1. antifluorite K₂S: B3LYP lattice parameter a 7.497 Å [experiment: a = 7.406 Å (cubic)]